DFT results

1. HfFe6Sn6 (P6/mmm): r2SCAN formation energy from the elements 0.00 eV/atom
2. vanadium(III) oxide (Ia-3): r2SCAN formation energy from the elements -2.63 eV/atom [experiment: V2O3 (karelianite, R-3c): formation enthalpy -1226 kJ/mol, or -2.5411 eV/atom (298 K)]
3. (111)-oriented orthorhombic CaGe₂O₅ surface: r2SCAN surface energy σ 1.27 J/m²
4. CsTa₃S₆ (P6₃/mcm): r2SCAN ρ_calc 5.51 g/cc, signed distance to the hull of all other phases (positive above) -63 meV/atom, E_coh 5.62 eV/atom, DOS(EF) 0.42 per eV per atom
5. BaAgAuGeS₄ (C2): r2SCAN computed lowest direct bandgap 1.08 eV
6. CsCl-type CaPd (Pm-3m): r2SCAN compression modulus 61 GPa
7. (10-17)-oriented Mg₂Ni₃Ga surface (R-3m), spin-restricted: r2SCAN vacuum work function 3.90 eV
8. NaBeN (P6₃/mmc): r2SCAN ρ_calc 2.57 g/cc, signed distance to the hull of all other phases (positive above) 74 meV/atom, E_coh 3.89 eV/atom